Computed values

When AuPd$_2$CoSn$_2$ [P3m1, trigonal] is calculated with PET-OMat-S (machine-learned potential), the stiffness matrix element C44 is 17.84 GPa, the VRH Poisson's ratio is 0.411, the isotropic aggregate V$_P$ is 3.665 km/s, the aggregate shear-wave velocity V$_S$ is 1.425 km/s and the θ$_D$ from the mean sound velocity is 187.1 K.
We ran r2SCAN on indium arsenide (InAs) [P6$_3$mc, hexagonal] (on the lattice of InSb) and found that its stiffness matrix element C44 is 19.80 GPa, its VRH Poisson's ratio is 0.043, its isotropic aggregate V$_P$ is 3.201 km/s, its aggregate shear-wave velocity V$_S$ is 2.212 km/s and its θ$_D$ from the mean sound velocity is 218.6 K. As measured, unstrained InAs (F-43m) has a Poisson's ratio of 0.3, a longitudinal speed of sound of 4.28 km/s and a transverse speed of sound of 2.35 km/s. As measured, unstrained InAs (zincblende, F-43m) has a Debye temperature of 251 K (calorimetric, low-temperature limit).